First-principles data

MgZnO2 [Pmc21], substitutional Pd on the Zn site, atomically ordered alloy by r²SCAN with HSE06 band edges (remark: less sure for a partly filled d or f shell; the host's gap may be too narrow) -> transition level above valence band (+2/+1) 0.73 eV, transition level below conduction band (+2/+1) 3.13 eV, transition level above valence band (+1/0) 1.77 eV, transition level below conduction band (+1/0) 2.10 eV, transition level above valence band (0/-1) 3.16 eV, transition level below conduction band (0/-1) 0.71 eV
α-quartz GeO2 [P3121], Mg on Ge's site, net spin 4 μB at charge +2 and 3 μB at charge +1, in a metastable form at charge +1 by HISS (remark: it has rearranged away from the named sites; the same atoms are lower as another defect; the spin is unsure; this method missed its lab check) -> transition level above valence band (+2/+1) 1.52 eV, transition level below conduction band (+2/+1) 5.40 eV
cubic La2O3, W interstitial defect by DD-RSH-CAM (remark: a lower state may be missing; spin-orbit coupling matters here, and is left out; less sure for a partly filled d or f shell; r2SCAN misplaces the host's 4f levels; an unsure finite-size correction; the host's gap may be too wide; this method missed its lab check) -> transition level above valence band (+6/+5) 2.90 eV, transition level below conduction band (+6/+5) 3.32 eV
an adatom of Ni on free-standing monolayer WSe2 (2H) under 2% biaxial compression by HSE06 (remark: such values missed their lab check) -> transition level above valence band (+1/0) 0.65 eV, transition level below conduction band (+1/0) 1.50 eV, transition level relative to the vacuum level (+1/0) -4.76 eV
InGaZnO4 [P2/m], N–Sn complex (N_O–Sn_In), cation-ordered, In site with 6 O neighbours (mean 2.19 Å) and O site with 3 In + 1 Zn neighbours (mean 2.12 Å), moment 2 μB in charge state +2 and 1 μB in charge state +1, metastable configuration at charge +1 by HSE06 (remark: one charge is never the lowest (negative U); the pair isn't bound at some charges) -> transition level above valence band (+2/+1) 0.38 eV, transition level below conduction band (+2/+1) 2.64 eV
zinc-blende InP [F-43m], In-on-P antisite, lowest-energy configuration for each charge state by r²SCAN (remark: the spin is unsure) -> transition level above valence band (+1/0) 0.50 eV, pressure coefficient of the transition level's height above the valence band (+1/0) -9 meV/GPa, pressure coefficient of the transition level's depth below the conduction band (+1/0) 94 meV/GPa
cubic BAs, substitutional Ti on the B site, lowest-energy configuration for each charge state by r²SCAN (remark: not checked against measurements) -> transition level above valence band (0/-1) 1.04 eV, pressure coefficient of the transition level's height above the valence band (0/-1) -2 meV/GPa, pressure coefficient of the transition level's depth below the conduction band (0/-1) -5 meV/GPa
wurtzite AlN [P63mc], Sc on Al's site next to Y on Al's site, in its lowest form at each charge by HSEsol (remark: the pair may not be bound; not checked against measurements) -> transition level above valence band (+1/0) 0.08 eV, pressure coefficient of the transition level's height above the valence band (+1/0) 2 meV/GPa, pressure coefficient of the transition level's depth below the conduction band (+1/0) 41 meV/GPa